Computed values

| Compound | Case | Functional | Remark | Result |
|---|---|---|---|---|
| a-SiO2 with an OH site density of 4.1 sites/nm² | reaction [C2H3O2]* + MoO2Br2 → Br* + [C2H3O2]MoO2Br at a full inhibitor layer of acetic acid (bound by AcOH + OH* → C2H3O2* + H2O; 3.4 per nm²), surface cell area 1.45 nm² | optB88-vdW//r2SCAN+rVV10 | not checked against measurements; a higher saddle may lie on the way; an unconfirmed saddle; one patch of a glass that a learned potential made; the slab has a lower form | transition-state energy relative to the separated reactants 0.85 eV; activation energy from the adsorbed state 1.76 eV |
| pristine W(110) | reaction [C2H3O2]* + Ru(EtCp)2 → EtCp* + [C2H3O2]Ru(EtCp)* (Ru(EtCp)2 = bis(ethylcyclopentadienyl)ruthenium) at a full inhibitor layer of acetic acid (bound by AcOH → C2H3O2* + ½ H2; 7.4 per nm²), less one molecule per cell,, surface cell area 1.48 nm² | r2SCAN+rVV10 | not checked against measurements; from a constrained structure, not a true saddle | transition-state energy relative to the separated reactants 6.33 eV; activation energy from the adsorbed state 6.79 eV |
| pristine Ru(0001) | reaction [C2H3O2]* + HfCp(NMe2)3 → NMe2* + [C2H3O2]Hf(C5H5)(NMe2)2* (HfCp(NMe2)3 = (cyclopentadienyl)tris(dimethylamido)hafnium) at a full inhibitor layer of acetic acid (bound by AcOH → C2H3O2* + ½ H2; 7.6 per nm²), less one molecule per cell,, surface cell area 1.57 nm² | rev-vdW-DF2//r2SCAN+rVV10 | not checked against measurements; from a constrained structure, not a true saddle | transition-state energy relative to the separated reactants 3.66 eV; activation energy from the adsorbed state 4.19 eV |
| amorphous HfO2 with 6.7 OH per nm² | reaction Hf(NMe2)4 → HfC8H24N4(H)* (in which the surface's O-H bond parts, with what it took from the surface in brackets; Hf(NMe2)4 = tetrakis(dimethylamido)hafnium) at a full inhibitor layer of hexafluoroacetylacetone (enol) (bound by Hhfac + OH* → C5HO2F6* + H2O; 2.5 per nm²), 1.19 nm² cell | r2SCAN+rVV10 | not checked against measurements; an unconfirmed saddle; one patch of a glass that a learned potential made | transition-state energy relative to the separated reactants 0.02 eV; activation energy from the adsorbed state 0.69 eV; ΔE‡ shift of the TS level by the inhibitor (inhibited − uninhibited, best site on each) 2.47 eV |